Computed values

At the HSE level, cubic AlCs2F6Na [#225] (+2% biaxial strain in (001), no Poisson relaxation) shows a calculated band gap of 8.72 eV. According to r²SCAN, NPTi2 [#160] (lattice parameters set to Ti2NAs values) has a resistivity times mean free path, ρλ (along c) of 60.05 10⁻¹⁶ Ω m². According to MACE-MPA-0 (machine-learned potential), NiTeZn [#216] has a volume of 18.2 Å³/atom. At the GGA-PBEsol level, Mo2NbSb [P42/mmc] shows an energy of formation of -0.10 eV/atom. At the r²SCAN level, zincblende manganese mononitride (remark: without LO-TO splitting) shows a top optical phonon of 529 cm-1. At the MACE-MPA-0 (machine-learned potential) level, Al2Ca6O [#12] shows a shear modulus (Hill average) of 10.33 GPa, a Young's modulus (Hill average) of 28.03 GPa, a Poisson's ratio (Hill average) of 0.357, a longitudinal speed of sound in a polycrystal of 4.689 km/s, a transverse speed of sound in a polycrystal of 2.209 km/s and an elastic Debye temperature of 246.5 K. According to optB86b-vdW, Al4CuPdY2 [#38] has a density of states within about 0.2 eV of the Fermi level of 0.305 states/eV per atom. According to rVV10, I2IrO [#71] has a volume of 25.3 Å³/atom.